Simulation summary

## amorphous In-Ga-Zn oxide (In:Ga:Zn = 2:1:2), O atom (bonded to 1 In, 1 Ga and 2 Zn; 3.89 Å from the defect) at an O vacancy (charge 0; the missing O was bonded to 2 Ga and 1 Zn; nearest metals Ga at 1.4 Å, Ga at 1.7 Å, Zn at 2.0 Å, Zn at 3.0 Å and In at 3.2 Å)
DFT-r2SCAN results
remark: not checked against measurements; a learned potential made the glass; with the core hole its sign may differ
initial-state O 1s core-level shift (CLS) from the mean O binding energy in the defect-free film: 0.09 eV
initial-state chemical shift of the O 1s XPS binding energy from the same atom's defect-free value: 0.03 eV

## amorphous In-Zn oxide (In:Zn = 2:1), O atom (bonded to 3 In and 1 Zn; 3.54 Å from the defect) at interstitial H (charge +1; as a hydroxyl; nearest metals Zn at 2.3 Å, In at 2.6 Å, In at 2.7 Å, In at 2.8 Å and In at 2.8 Å)
DFT-r2SCAN results
remark: not checked against measurements; a learned potential made the glass; without the cell's charged background, about 0.2 eV higher per unit of positive charge; with the core hole its sign may differ
initial-state O 1s core-level shift (CLS) from the mean O binding energy in the defect-free film: 0.32 eV
initial-state chemical shift of the O 1s XPS binding energy from the same atom's defect-free value: 0.27 eV

## amorphous In-Ga-Zn oxide (In:Ga:Zn = 3:2:1), O atom (neighbours Ga at 1.81 Å (which has 4 O), In at 2.10 Å (5 O), In at 2.18 Å (5 O), In at 2.61 Å (6 O)), defect-free, quenched sample 1
DFT-r2SCAN results
remark: not checked against measurements; a learned potential made the glass
initial-state O 1s core-level shift (CLS) from the mean O binding energy in the defect-free film: 0.11 eV

## amorphous In-Ga-Zn-O (In:Ga:Zn = 1:2:1), O atom (bonded to 2 Ga and 2 Zn; 3.75 Å from the defect) at interstitial H (charge +1; as a hydroxyl; nearest metals Ga at 2.4 Å, Ga at 2.4 Å, Ga at 2.7 Å, Ga at 2.8 Å and Ga at 3.2 Å)
DFT-r2SCAN results
remark: not checked against measurements; a learned potential made the glass; includes a lasting rearrangement of the glass; without the cell's charged background, about 0.2 eV higher per unit of positive charge; with the core hole its sign may differ
initial-state O 1s core-level shift (CLS) from the mean O binding energy in the defect-free film: -0.12 eV
initial-state chemical shift of the O 1s XPS binding energy from the same atom's defect-free value: 0.02 eV

## amorphous InGaZnO$_4$ with a low mass density of 5.53 g cm⁻³, O atom (bonded to 3 In and 1 Ga; 3.49 Å from the defect) at an O vacancy (charge 0; the missing O was bonded to 3 In and 1 Ga; nearest metals In at 1.5 Å, Ga at 1.8 Å, In at 2.6 Å, In at 2.7 Å and Ga at 3.2 Å)
DFT-r2SCAN results
remark: not checked against measurements; a learned potential made the glass; includes a lasting rearrangement of the glass; with the core hole its sign may differ
initial-state O 1s core-level shift (CLS) from the mean O binding energy in the defect-free film: 0.25 eV
initial-state chemical shift of the O 1s XPS binding energy from the same atom's defect-free value: 0.25 eV

## amorphous In-Ga-Zn-O (In:Ga:Zn = 4:2:3), O atom (bonded to 1 In and 3 Zn; to 2 In and 1 Zn without the defect; 2.61 Å from the defect) at interstitial H (charge -1; as H on metal; nearest metals In at 1.7 Å, In at 2.1 Å, Zn at 2.9 Å, Ga at 3.0 Å and In at 3.1 Å)
DFT-r2SCAN results
remark: not checked against measurements; a learned potential made the glass; usually not the lowest form at this charge; without the cell's charged background, about 0.2 eV higher per unit of positive charge; with the core hole its sign may differ
initial-state O 1s core-level shift (CLS) from the mean O binding energy in the defect-free film: -0.67 eV
initial-state chemical shift of the O 1s XPS binding energy from the same atom's defect-free value: -0.25 eV

## amorphous In-Ga-Zn oxide (In:Ga:Zn = 1:4:1), O atom (bonded to 1 In and 2 Ga; 3.12 Å from the defect) at interstitial H (charge +1; as a hydroxyl; nearest metals Ga at 2.5 Å, Zn at 2.5 Å, In at 3.0 Å, Ga at 3.4 Å and In at 3.4 Å)
DFT-r2SCAN results
remark: not checked against measurements; a learned potential made the glass; without the cell's charged background, about 0.2 eV higher per unit of positive charge; with the core hole its sign may differ
initial-state O 1s core-level shift (CLS) from the mean O binding energy in the defect-free film: 0.36 eV
initial-state chemical shift of the O 1s XPS binding energy from the same atom's defect-free value: 0.10 eV

## amorphous In-Zn-O with In:Zn = 1:3, O atom (bonded to 2 In and 2 Zn; to 3 In and 2 Zn without the defect; 2.84 Å from the defect) at an O vacancy holding one H (charge -1; as H on metal; the missing O was bonded to 1 In and 3 Zn; nearest metals Zn at 2.0 Å, Zn at 2.1 Å, Zn at 2.4 Å, In at 2.5 Å and Zn at 3.1 Å)
DFT-r2SCAN results
remark: not checked against measurements; a learned potential made the glass; it may ionize in a larger cell; metals trap two of the electrons, and in HSE06 such forms are almost never as stable as charge +1; includes a lasting rearrangement of the glass; without the cell's charged background, about 0.2 eV higher per unit of positive charge; with the core hole its sign may differ
initial-state O 1s core-level shift (CLS) from the mean O binding energy in the defect-free film: 0.47 eV
initial-state chemical shift of the O 1s XPS binding energy from the same atom's defect-free value: 0.32 eV

## amorphous In-Ga-Zn-O (In:Ga:Zn = 2:2:1), O atom (bonded to 1 In, 1 Ga and 1 Zn; 3.01 Å from the defect) at interstitial H (charge -1; as H on metal; nearest metals Ga at 1.6 Å, In at 2.7 Å, Zn at 2.8 Å, In at 3.1 Å and Ga at 3.5 Å)
DFT-r2SCAN results
remark: not checked against measurements; a learned potential made the glass; usually not the lowest form at this charge; includes a lasting rearrangement of the glass; without the cell's charged background, about 0.2 eV higher per unit of positive charge; with the core hole its sign may differ
initial-state O 1s core-level shift (CLS) from the mean O binding energy in the defect-free film: -0.62 eV
initial-state chemical shift of the O 1s XPS binding energy from the same atom's defect-free value: 0.08 eV

## amorphous In-Ga-Zn-O (In:Ga:Zn = 5:1:6), O atom (bonded to 1 In and 3 Zn; 3.63 Å from the defect) at an O vacancy holding one H (charge +1; as H on metal; the missing O was bonded to 3 In; nearest metals In at 2.1 Å, In at 2.3 Å, In at 2.6 Å, In at 2.9 Å and In at 3.3 Å)
DFT-r2SCAN results
remark: not checked against measurements; a learned potential made the glass; without the cell's charged background, about 0.2 eV higher per unit of positive charge; with the core hole its sign may differ
initial-state O 1s core-level shift (CLS) from the mean O binding energy in the defect-free film: 0.54 eV
initial-state chemical shift of the O 1s XPS binding energy from the same atom's defect-free value: 0.04 eV

## amorphous In-Ga-O with In:Ga = 2:1, O atom (bonded to 4 In; 3.88 Å from the defect) at interstitial H (charge -1; as a hydroxyl; nearest metals In at 2.5 Å, Ga at 2.5 Å, In at 2.6 Å, In at 2.6 Å and In at 2.9 Å)
DFT-r2SCAN results
remark: not checked against measurements; a learned potential made the glass; it may ionize in a larger cell; metals trap two of the electrons, and in HSE06 such forms are almost never as stable as charge +1; includes a lasting rearrangement of the glass; without the cell's charged background, about 0.2 eV higher per unit of positive charge; with the core hole its sign may differ
initial-state O 1s core-level shift (CLS) from the mean O binding energy in the defect-free film: 0.03 eV
initial-state chemical shift of the O 1s XPS binding energy from the same atom's defect-free value: -0.07 eV

## amorphous In-Ga-O with In:Ga = 1:5, O atom (neighbours Ga at 1.91 Å (which has 5 O), In at 2.12 Å (6 O), In at 2.13 Å (5 O); 2.78 Å from the defect) at an O vacancy (charge 0; the missing O was bonded to 1 In and 2 Ga; nearest metals In at 1.5 Å, Ga at 1.8 Å, Ga at 2.5 Å, Ga at 3.4 Å and Ga at 3.7 Å)
DFT-r2SCAN results
remark: not checked against measurements; a learned potential made the glass; with the core hole its sign may differ
initial-state O 1s core-level shift (CLS) from the mean O binding energy in the defect-free film: -0.19 eV
initial-state chemical shift of the O 1s XPS binding energy from the same atom's defect-free value: -0.56 eV

## amorphous In-Ga-Zn-O (In:Ga:Zn = 3:1:2), O atom (bonded to 2 In, 1 Ga and 1 Zn; 2.51 Å from the defect) at an O vacancy (charge 0; the missing O was bonded to 3 In and 1 Zn; nearest metals Zn at 1.5 Å, In at 2.0 Å, In at 2.4 Å, In at 2.7 Å and In at 3.4 Å)
DFT-r2SCAN results
remark: not checked against measurements; a learned potential made the glass; includes a lasting rearrangement of the glass; with the core hole its sign may differ
initial-state O 1s core-level shift (CLS) from the mean O binding energy in the defect-free film: 0.30 eV
initial-state chemical shift of the O 1s XPS binding energy from the same atom's defect-free value: 0.32 eV

## amorphous In-Zn-O with In:Zn = 5:1, O atom (bonded to 3 In and 1 Zn; 2.78 Å from the defect) at an O vacancy holding one H (charge +1; as H on metal; the missing O was bonded to 3 In and 1 Zn; nearest metals In at 2.0 Å, Zn at 2.5 Å, In at 2.6 Å, In at 2.8 Å and In at 3.0 Å)
DFT-r2SCAN results
remark: not checked against measurements; a learned potential made the glass; without the cell's charged background, about 0.2 eV higher per unit of positive charge; with the core hole its sign may differ
initial-state O 1s core-level shift (CLS) from the mean O binding energy in the defect-free film: 0.80 eV
initial-state chemical shift of the O 1s XPS binding energy from the same atom's defect-free value: 0.43 eV

## amorphous Ga-Zn-O with Ga:Zn = 1:1, O atom (bonded to 1 Ga and 2 Zn; 3.59 Å from the defect) at interstitial H (charge +1; as a hydroxyl; nearest metals Ga at 2.3 Å, Zn at 2.3 Å, Ga at 2.4 Å, Ga at 2.6 Å and Zn at 2.8 Å)
DFT-r2SCAN results
remark: not checked against measurements; a learned potential made the glass; without the cell's charged background, about 0.2 eV higher per unit of positive charge; with the core hole its sign may differ
initial-state O 1s core-level shift (CLS) from the mean O binding energy in the defect-free film: -0.34 eV
initial-state chemical shift of the O 1s XPS binding energy from the same atom's defect-free value: 0.08 eV

## amorphous In-Ga-Zn-O (In:Ga:Zn = 4:1:1), O atom (bonded to 2 In and 1 Ga; 2.61 Å from the defect) at an O vacancy holding two H (charge 0; as two H on metals; the missing O was bonded to 3 In and 1 Ga; nearest metals In at 2.2 Å, In at 2.2 Å, In at 2.2 Å, Ga at 2.3 Å and In at 3.1 Å)
DFT-r2SCAN results
remark: not checked against measurements; a learned potential made the glass; with the core hole its sign may differ
initial-state O 1s core-level shift (CLS) from the mean O binding energy in the defect-free film: -0.17 eV
initial-state chemical shift of the O 1s XPS binding energy from the same atom's defect-free value: 0.02 eV

## amorphous In-Ga-Zn oxide (In:Ga:Zn = 2:1:1), O atom (bonded to 3 In and 1 Ga; 3.88 Å from the defect) at an O vacancy (charge +2; the missing O was bonded to 3 In and 1 Zn; nearest metals In at 2.2 Å, In at 2.2 Å, In at 2.4 Å, Zn at 2.9 Å and In at 3.6 Å)
DFT-r2SCAN results
remark: not checked against measurements; a learned potential made the glass; includes a lasting rearrangement of the glass; without the cell's charged background, about 0.2 eV higher per unit of positive charge; with the core hole its sign may differ
initial-state O 1s core-level shift (CLS) from the mean O binding energy in the defect-free film: -0.02 eV
initial-state chemical shift of the O 1s XPS binding energy from the same atom's defect-free value: 0.20 eV

## amorphous In-Ga-Zn-O (In:Ga:Zn = 1:3:2), O atom (bonded to 2 In and 1 Ga; 3.17 Å from the defect) at interstitial H (charge -1; as a hydroxyl; nearest metals Zn at 2.4 Å, Zn at 2.5 Å, Zn at 2.8 Å, In at 2.9 Å and Ga at 2.9 Å)
DFT-r2SCAN results
remark: not checked against measurements; a learned potential made the glass; metals trap two of the electrons, and in HSE06 such forms are almost never as stable as charge +1; without the cell's charged background, about 0.2 eV higher per unit of positive charge; with the core hole its sign may differ
initial-state O 1s core-level shift (CLS) from the mean O binding energy in the defect-free film: -0.50 eV
initial-state chemical shift of the O 1s XPS binding energy from the same atom's defect-free value: -0.14 eV

## amorphous In-Ga-Zn-O (In:Ga:Zn = 5:1:3), O atom (bonded to 2 In, 1 Ga and 1 Zn; 3.10 Å from the defect) at an O vacancy (charge +2; the missing O was bonded to 2 In and 2 Zn; nearest metals Zn at 2.3 Å, In at 2.6 Å, Zn at 2.8 Å, In at 2.8 Å and Ga at 3.1 Å)
DFT-r2SCAN results
remark: not checked against measurements; a learned potential made the glass; includes a lasting rearrangement of the glass; without the cell's charged background, about 0.2 eV higher per unit of positive charge; with the core hole its sign may differ
initial-state O 1s core-level shift (CLS) from the mean O binding energy in the defect-free film: 0.18 eV
initial-state chemical shift of the O 1s XPS binding energy from the same atom's defect-free value: 0.16 eV

## amorphous In-Ga-Zn-O (In:Ga:Zn = 1:1:2), O atom (bonded to 2 In and 2 Zn; 3.63 Å from the defect) at interstitial H (charge -1; as H on metal; nearest metals Zn at 1.7 Å, Zn at 1.7 Å, Ga at 2.5 Å, Zn at 3.0 Å and Ga at 3.2 Å)
DFT-r2SCAN results
remark: not checked against measurements; a learned potential made the glass; usually not the lowest form at this charge; without the cell's charged background, about 0.2 eV higher per unit of positive charge; with the core hole its sign may differ
initial-state O 1s core-level shift (CLS) from the mean O binding energy in the defect-free film: 0.00 eV
initial-state chemical shift of the O 1s XPS binding energy from the same atom's defect-free value: -0.03 eV

## amorphous In-Ga-Zn-O (In:Ga:Zn = 2:3:1), O atom (bonded to 1 In and 2 Ga; to 2 In and 2 Ga without the defect; 2.37 Å from the defect) at an O vacancy holding one H (charge +1; as H on metal; the missing O was bonded to 2 In and 1 Ga; nearest metals Ga at 1.7 Å, In at 2.1 Å, In at 3.3 Å, In at 3.5 Å and Ga at 3.6 Å)
DFT-r2SCAN results
remark: not checked against measurements; a learned potential made the glass; without the cell's charged background, about 0.2 eV higher per unit of positive charge; with the core hole its sign may differ
initial-state O 1s core-level shift (CLS) from the mean O binding energy in the defect-free film: -0.29 eV
initial-state chemical shift of the O 1s XPS binding energy from the same atom's defect-free value: -0.04 eV

## amorphous In-Ga-O with In:Ga = 1:2, O atom (neighbours Ga at 1.83 Å (which has 4 O), In at 2.07 Å (4 O), In at 2.13 Å (6 O)), defect-free quenched configuration #1
DFT-r2SCAN results
remark: not checked against measurements; a learned potential made the glass
initial-state O 1s core-level shift (CLS) from the mean O binding energy in the defect-free film: 0.28 eV

## amorphous In-Ga-Zn oxide (In:Ga:Zn = 2:1:3), O atom (bonded to 2 In and 1 Ga; 2.31 Å from the defect) at an O vacancy (charge +2; the missing O was bonded to 2 In, 1 Ga and 1 Zn; nearest metals In at 2.2 Å, Ga at 2.3 Å, In at 2.3 Å, Zn at 2.9 Å and Zn at 3.4 Å)
DFT-r2SCAN results
remark: not checked against measurements; a learned potential made the glass; includes a lasting rearrangement of the glass; without the cell's charged background, about 0.2 eV higher per unit of positive charge; with the core hole its sign may differ
initial-state O 1s core-level shift (CLS) from the mean O binding energy in the defect-free film: 0.10 eV
initial-state chemical shift of the O 1s XPS binding energy from the same atom's defect-free value: 0.05 eV

## amorphous In-Ga-Zn oxide (In:Ga:Zn = 10:1:1), O atom (bonded to 3 In and 1 Zn; 2.75 Å from the defect) at an O vacancy holding one H (charge +1; as H on metal; the missing O was bonded to 3 In and 1 Zn; nearest metals In at 2.1 Å, In at 2.2 Å, Zn at 2.4 Å, In at 2.8 Å and In at 3.4 Å)
DFT-r2SCAN results
remark: not checked against measurements; a learned potential made the glass; without the cell's charged background, about 0.2 eV higher per unit of positive charge; with the core hole its sign may differ
initial-state O 1s core-level shift (CLS) from the mean O binding energy in the defect-free film: -0.06 eV
initial-state chemical shift of the O 1s XPS binding energy from the same atom's defect-free value: 0.16 eV